Simulation summary

AlH(iPr-amd) adsorbed on Al-terminated Ni2Al3(10-11), iPr-amd: N,N'-diisopropylacetamidinate by r2SCAN+rVV10//rev-vdW-DF2 (remark: the same calculation in rev-vdW-DF2 missed its lab check) => formation energy (against Al(s), CH4(g), NH3(g) and H2(g)) 4.86 eV
gas-phase ligand exchange Al(CH3)2Cl + Si(CH3)3(N(CH3)2) → Al(N(CH3)2)(CH3)2 + SiCl(CH3)3 by transition-state theory with Eckart tunneling on PW6B95-D3(BJ)//ωB97X-D3(BJ) (remark: not checked against measurements) => log10 of the rate constant in cm³ molecule⁻¹ s⁻¹ (100 °C, high-pressure limit) -21.4, log10 of the rate constant in cm³ molecule⁻¹ s⁻¹ (200 °C, high-pressure limit) -20.4, log10 of the rate constant in cm³ molecule⁻¹ s⁻¹ (300 °C, high-pressure limit) -19.8, log10 of the rate constant in cm³ molecule⁻¹ s⁻¹ (400 °C, high-pressure limit) -19.3
rutile germanium dioxide (space group P4_2/mnm), vanadium substitutional on germanium, net magnetization 0 μB (q = +1), 1 μB (q = 0) by HISS => mass-weighted displacement ΔQ between the charge states (+1/0) 2.34 amu^½ Å, largest displacement of an atom between the charge states (+1/0) 0.13 Å
non-crystalline In–Ga–Zn oxide with [In]:[Ga]:[Zn] = 2:3:1, O atom (bonded to 1 In and 2 Ga; 2.86 Å from the defect) at interstitial H (charge -1; as a hydroxyl; nearest metals Zn at 2.4 Å, In at 2.5 Å, In at 2.5 Å, Ga at 2.7 Å and Ga at 2.7 Å) by HSE06 on r2SCAN geometries (remark: such values missed their lab check; a learned potential made the glass; metals trap two of the electrons, and in HSE06 such forms are almost never as stable as charge +1) => quadrupole coupling C_Q of ¹⁷O 5.71 MHz
TeCl⁺ formation via neutral loss of NiPr2 from TeCl(NiPr2)⁺ in the gas phase by ωB97M-V//ωB97X-D3(BJ) (remark: not checked against measurements; the ion is at best metastable) => dissociation energy at 0 K 3.24 eV
adsorbate-free Co(0001), surface Co atom (bonded to 9 Co, and to B of the adsorbate; level with the adsorbate-free surface's top heavy atom) beside the adsorbed product of the step B2H6 → H* + B2H5* (B2H6 dissociates at its B-H bond), coverage = 1.19/nm2 by PBEsol ΔSCF on r2SCAN+rVV10 geometries (remark: its lab check passed, but had no case like this; the product may have lower forms; about the mean of a spin-split line) => core-level Co 2p3/2 binding-energy shift (relative to the substrate's own line) -0.12 eV
gaseous W(CO)3, name: tricarbonyltungsten by B2GP-PLYP-D3(BJ)//ωB97X-D3(BJ) (remark: this method's mean absolute error is over its lab check's limit) => adiabatic electron affinity 1.85 eV
H_i in the interface region of Al2O3 on In-terminated InAs(001), 4.5 Å into the amorphous Al2O3 from interface 2, the lower cation-terminated (001) face of InAs against Al2O3, bonded to 1 O at charge +1, bonded to 2 Al at charge -1, Fermi level at the VBM of InAs, against H2 molecules by r2SCAN meta-GGA (remark: one site in one model; includes a wider rearrangement of the stack; not converged with the cell's size; not checked against measurements) => formation energy (charge +1) -1.10 eV
amorphous oxide of In and Zn in the atomic ratio 1:5, O atom (bonded to 1 In and 3 Zn; 3.08 Å from the defect) at an O vacancy (charge +2; the missing O was bonded to 4 Zn; nearest metals Zn at 2.1 Å, Zn at 2.4 Å, Zn at 2.5 Å, Zn at 3.1 Å and Zn at 3.2 Å) by LAK on r2SCAN geometries (remark: such values missed their lab check; a learned potential made the glass; includes a lasting rearrangement of the glass) => quadrupole coupling C_Q of ¹⁷O 3.63 MHz
amorphous oxide of In and Ga in the atomic ratio 1:1, O atom (bonded to 1 In and 2 Ga; 2.76 Å from the defect) at an O vacancy holding two H (charge 0; as two H on metals; the missing O was bonded to 3 In and 1 Ga; nearest metals In at 1.9 Å, In at 2.1 Å, Ga at 2.4 Å, In at 2.5 Å and In at 3.9 Å) by HSE06 on r2SCAN geometries (remark: such values missed their lab check; a learned potential made the glass) => quadrupole coupling C_Q of ¹⁷O 4.55 MHz
cubic TiN (titanium nitride) (space group Fm-3m), vacancy-mediated nickel diffusion, substitutional on the Ti site, paired with V_Ti by r2SCAN meta-GGA => Bader charge of Ni (at the transition state) 0.51 e, magnetic moment of Ni (at the transition state) 0 μB, relaxation volume (at the transition state) 2.4 Å³, shortest Ni-N distance (at the transition state) 1.89 Å
hydroxylated anatase TiO2(001), with 4.7 terminal OH per nm², C atom (in C11H19O2Ti; bonded to 3 H and C; 2.1 Å above the adsorbate-free surface's top heavy atom; one of 2 alike) of the adsorbed product of the step O-Ti(C5Me5)(OMe)2* + H2O → O-Ti(C5Me5)(OH)(OMe)* + MeOH (earlier: Ti(C5Me5)(OMe)3 binds at O-H and loses OMe as MeOH), coverage 0.78 per nm² by PBEsol ΔSCF on r2SCAN+rVV10 geometries (remark: not checked against measurements; the real surface's full reconstruction is left out; the product may have lower forms) => core-level C 1s binding-energy shift (relative to C bonded to 3 H and C in gaseous Ti(C5Me5)(OMe)3) 0.11 eV
AlN (aluminum nitride), Y(Al)-V(N) complex, charge -1, spin 1, about Cs symmetry, nucleus: Al with 3 N at 1.90 to 1.95 Å, 2.91 Å from the atom with the most spin, mean of 2 alike by HSE06 hybrid DFT (remark: the ground state is unsure; the isotropic part lacks core polarization) => isotropic ²⁷Al hyperfine coupling a 152 MHz, axial ²⁷Al hyperfine coupling b (A∥ = a + 2b) 9.11 MHz
monoclinic hafnium oxide (space group P2_1/c), C(O)-Y(Hf) complex, charge +2, spin 1/2, on the O site with 3 Hf at a mean 2.08 Å, about C1 symmetry, nucleus: Hf with 6 O at 2.06 to 2.22 Å and 1 C at 2.30 Å, 2.3 Å from the atom with the most spin by HSE06 hybrid DFT (remark: the isotropic part lacks core polarization) => principal ¹⁷⁷Hf hyperfine value (smallest in size) 25.2 MHz, principal ¹⁷⁷Hf hyperfine value (middle in size) 30.6 MHz, principal ¹⁷⁷Hf hyperfine value (largest in size) 62.9 MHz
tetragonal ordered AlSb0.5As0.5 (space group P-4m2), Sn(Sb) center, ordered alloy, elemental reference states for all atomic chemical potentials by HSE06 hybrid DFT (remark: not converged with the cell's size; not checked against measurements) => formation energy with Fermi level at valence band top (charge +1) 1.57 eV
HfF3 + SiCl3F abstraction channel of the gas-phase HfF4 + SiCl3 reaction by transition-state theory with Eckart tunneling on PBE0-D3(BJ)//ωB97X-D3(BJ) (remark: not checked against measurements; part of the path wasn't followed, so the barrier may be higher; strong spin-orbit coupling is left out) => log10 of the rate constant in cm³ molecule⁻¹ s⁻¹ (100 °C, high-pressure limit) -18.4, log10 of the rate constant in cm³ molecule⁻¹ s⁻¹ (200 °C, high-pressure limit) -17.6, log10 of the rate constant in cm³ molecule⁻¹ s⁻¹ (300 °C, high-pressure limit) -17.1, log10 of the rate constant in cm³ molecule⁻¹ s⁻¹ (400 °C, high-pressure limit) -16.7
surface obtained from bare rutile SnO2(110) by removing 7.0 O per nm² and incorporating 2 Br for every O lost, surface area of 1.29 nm² per cell by r2SCAN+rVV10 (remark: a rebuilt layer, which a real surface needn't reach; sensitive to the slab's thickness) => mean Bader charge before the modification (lifted surface Sn bonded to 3 Br of the added atoms) 2.56 e, mean Bader charge after the modification (lifted surface Sn bonded to 3 Br of the added atoms) 2.00 e, mean length of the intact back bonds to O before the modification (lifted surface Sn bonded to 3 Br of the added atoms) 2.080 Å, mean length of the intact back bonds to O after the modification (lifted surface Sn bonded to 3 Br of the added atoms) 2.024 Å
cubic CoSi2 (cobalt disilicide) (space group Fm-3m), fluorite phase, (111)[11-2] shear deformation with the remaining strain components free to relax by RPBE => true shear stress (at 1.4% shear strain) 0.73 GPa, true shear stress (at 3.5% shear strain) 1.92 GPa, true shear stress (at 7% shear strain) 4.14 GPa, true shear stress (at 10.5% shear strain) 6.66 GPa, true shear stress (at 14% shear strain) 9.30 GPa, true shear stress (at 17.5% shear strain) 12.1 GPa
trigonal yttrium oxyfluoride, Ag(Y) center, using elemental reference phases for the atomic chemical potentials by HSE06 hybrid DFT (remark: a lower state may be missing; a hybrid suits this metal reservoir poorly; not checked against measurements) => formation energy with Fermi level at valence band top (charge -4) 28.82 eV
clean GaSb(110), etch step (*Sb)2(*SbF)GaF → the surface without it + GaF(g) (GaF leaving; once the site has reacted with 1 F2), surface area of 1.58 nm² per cell by r2SCAN+rVV10 => zero-point correction to the reaction energy (to the separated products) -0.05 eV
Si0.5Ge0.5(100)-(2×1) at 1 ML H coverage (one H on each dimer atom), band of the antisymmetric N-C stretch of CH3 bonded to N (3 modes per cell) at the reacting site after the step Si-H* + Hf(NMe2)4 → Si-Hf(NMe2)3* + HNMe2, in-plane cell area of 1.2 nm² by DFT (PBEsol) (remark: not checked against measurements; one random arrangement of the alloy; the product may have lower forms; rough, from few k-points) => infrared intensity (per cell, summed over both in-plane directions) 100 km/mol
Si(100)-(2×1):F with one F per dimer Si atom, one impact of a neutral 75 eV Ar atom, normal incidence aimed 1.31 Å from one Si and 0.63 Å from another, these lying 2.5 Å and 3.9 Å below the top respectively, slab at 0 K, host's highest atom as depth zero with negative values above it by r2SCAN molecular dynamics (remark: one trajectory, not a mean) => kinetic energy of the slab (at 0.7 fs) 0.00 eV, kinetic energy of the slab (at 4.1 fs) 0.00 eV, kinetic energy of the slab (at 7.5 fs) 0.00 eV, kinetic energy of the slab (at 11 fs) 0.04 eV, kinetic energy of the slab (at 14.4 fs) 0.19 eV, kinetic energy of the slab (at 17.9 fs) 0.37 eV
SiI2N(C(CH3)(NCH3))(CH3)* → SiIN(C(CH3)(NCH3))(CH3)* + I* step on NiSi(010) (Ni/Si termination, axes b < a < c) by optB88-vdW//rev-vdW-DF2 (remark: not checked against measurements) => reaction energy (each species adsorbed separately) -0.54 eV
zinc-blende AlAs (space group F-43m), Se on As's site, charge +1 by r2SCAN meta-GGA (remark: such values missed their lab check, which had only other elements; one k-point can split like atoms by about 0.3 eV) => initial-state Al 2p binding-energy shift from the perfect crystal (mean over 4 atoms 2.6 Å from the defect's centre) 0.74 eV
non-crystalline In–Ga–Zn oxide with [In]:[Ga]:[Zn] = 3:2:1, 12 Zn atoms, melt-quench model no. 4, without defects by LAK on r2SCAN geometries (remark: such values missed their lab check; a learned potential made the glass) => mean size of the quadrupole coupling C_Q of ⁶⁷Zn (over all) 20.8 MHz, mean size of the quadrupole coupling C_Q of ⁶⁷Zn (over the 7 bonded to 4 O) 25.0 MHz, mean size of the quadrupole coupling C_Q of ⁶⁷Zn (over the 5 bonded to 5 O) 15.0 MHz
anatase TiO2:Sc,Li (1 Sc replacing Ti, 1 interstitial Li, 16-formula-unit cell), lowest-energy arrangement found, stress-free, space group Pmm2, ideal anatase cell axes with a ≤ b, single domain at 0 K and fixed strain by DFT-LDA (remark: the same calculation in r2SCAN+rVV10 missed its lab check; the cell is polar, so this may be a frozen ferroelectric's response) => permittivity between fields of ±1 MV/cm (along a) 61.9, polarization induced by 1 MV/cm (along a) 5.39 μC/cm², energy density stored at 1 MV/cm (along a) 2.63 J/cm³
SiC (space group P63mc), Te on Si's site at the triple Shockley stacking fault (5,3) on (0001), 4H polytype, Zhdanov numbers counted towards the Si face, charge 0 by r2SCAN (VASP) => Bader charge of Te (on the site nearest the fault plane) 1.2 e, shortest Te-C distance (on the site nearest the fault plane) 2.080 Å, displacement of Te off its site (on the site nearest the fault plane) 0.31 Å, Bader charge of Te (far from the fault) 1.2 e, shortest Te-C distance (far from the fault) 2.110 Å, displacement of Te off its site (far from the fault) 0.34 Å
substitutional S on the site of a threefold N with three Ga neighbours, near an interface of Si3N4 on polar GaN, 1.1 Å inside GaN from interface 2, Si3N4/GaN on the (000-1) N face by HISS (remark: one site in one model; not checked against measurements) => passivation reaction energy (negative if exothermic) exchanging atoms with orthorhombic S8 and N2 molecules (Fermi level at mid-gap of GaN) -1.97 eV
MnCl2(10-14), reaction MnI* + Cl* + HI(g) → MnI2* + HCl(g) at a top Mn atom (originally bonded to 5 Cl), surface area of 1.58 nm² per cell by r2SCAN+rVV10 (remark: not checked against measurements) => reaction energy of the ligand's uptake -0.08 eV
monoclinic zirconia, Ca(Zr)-Cl(O) complex, charge -2, spin 1/2, on the O site with 3 Zr at a mean 2.09 Å, about C1 symmetry, nucleus: O with 4 Zr at 2.12 to 2.37 Å, 2.13 Å from the atom with the most spin by r2SCAN on HSE06 geometries (remark: in a test radical the isotropic part was over 25% off the all-electron value) => isotropic ¹⁷O hyperfine coupling a -2.13 MHz, axial ¹⁷O hyperfine coupling b (A∥ = a + 2b) -5.68 MHz
EtOH adsorbed on GaAs(100)-(2×2), ending in As dimers with one H each, molecular adsorption, coverage 0.78 nm⁻² by r2SCAN+rVV10 (remark: not checked against measurements) => adsorption energy (negative if bound) -0.47 eV
amorphous Si3N4 functionalized with NH2 (4.3/nm²) and NH (4.3/nm²), etch step (*N)3Si(NH2) + HF(g) → (*N)3SiF + NH3(g) (HF replacing NH2, with a neighbouring group of the surface as the proton's relay), reacting Si initially has N nearest neighbors at 1.72, 1.75, 1.77 and 1.77 Å and loses its bond to the one at 1.72 Å, 1.16 nm² cell by HSE06-D3(BJ)//r2SCAN+rVV10 with a ωB97M-V cluster correction (remark: not checked against measurements; its edge-sharing tetrahedra may be unusually reactive; one patch of a glass that a learned potential made; one site of one small amorphous model; the surface is metastable, as it has a lower form) => reaction energy (from the separated reactants to the separated products) -1.00 eV, reaction energy (from the separated reactants to the adsorbed products, before desorption) -1.23 eV, desorption energy of the gaseous product 0.23 eV